Calculated properties

Compound & Symmetry & System & Theory & Result \\
\hline
MoRu₁₂ & Im3̄, cubic & - & HSE06 hybrid DFT & computed E_gap 0.0 eV \\
Ta₆W₅Ru & Immm, orthorhombic & - & MGGAC & density of states N(E) averaged over approximately EF ± 0.4 eV 0.555 states/eV per atom \\
Sc₂PbZrO₆ & R3, rhombohedral & - & mTASK & median energy of optical transitions 8.649 eV \\
H4CuO2Cl2 & Pmna & at 2.5 GPa & TASK & net spin moment 0.1 μB/atom \\